- Al$_3$RhLa$_3$Ge$_2$ (space group P$\bar{6}$2m): GGA-PBEsol bulk modulus B$_0$ 83 GPa
- Sr$_3$BaS$_4$ (space group P4/mmm), neutral vacancy on the strontium sublattice (VSr) (site 2 of 2), 32-site supercell: GGA-PBEsol (remark: doubtful: the moment doesn't fit the electron count, so bands are partly filled on this k-mesh) total spin moment m$_s$ of the cell 1.484 Bohr magnetons, largest local spin magnetic moment μ$_{spin}$ 0.193 Bohr magnetons
- Al$_4$Pt$_5$Cu$_3$Ru$_2$ (space group Amm2): r²SCAN crystallographic density D$_x$ 12.44 g/cm^3, mean nearest-neighbour (NN) spacing 2.609 Å, lattice parameter along the a axis 3.899 Å, lattice parameter b 3.898 Å, c 25.93 Å, average nearest-neighbor distance around Cu (CN = 12) 2.676 Å
- PtIr$_5$ (space group Cmmm): PET-OMat-S (machine-learned potential) E$_f$ 0.0 eV per atom